First-principles data

Q: What does HSE06 give for C on Si's site near the interface of nitrided SiO2 on the polar faces of 4H-SiC (in amorphous SiO₂, 1.9 Å from interface 2 (nitrided SiO₂ on C-face 4H-SiC(0001̄)), site bonded to 4 O) (remark: one site in one model; this method missed its lab check)?
A: The A_iso(C1̄3) at the site of maximum spin density, q = +1 is 120.1 MHz.

Q: What does HSE06 give for C_3≡C• near the diamond(111) interface with SiO₂ (0.9 Å into the diamond from interface 2) (remark: one site in one model; this method missed its lab check)?
A: The A_iso(C1̄3) at the site of maximum spin density, q = 0 is 224.4 MHz.